Simulation summary

## initially bare ZrN(100), after adsorbing 1.2 F per nm², reaction 1/2 F2(g) → F(surface), 0.84 nm² cell
r2SCAN+rVV10 results
remark: not checked against measurements
average ΔE of reaction over the coverage range from zero to the present coverage: -5.27 eV

## Si(111), with one F on each top Si atom, after adsorbing 1.7 F per nm², reaction F(g) → F(surface), 1.15 nm² cell
rev-vdW-DF2//r2SCAN+rVV10 results
remark: r2SCAN+rVV10 missed its lab check on metals; a rebuilt layer, which a real surface needn't reach
average ΔE of reaction over the coverage range from zero to the present coverage: -4.39 eV